DFT results

GGA-PBEsol run on D022 TaAl3 finished: product of resistivity and electron mean free path in the ab plane = 55.53 10⁻¹⁶ Ω m², ρλ along the c-axis = 40.94 10⁻¹⁶ Ω m²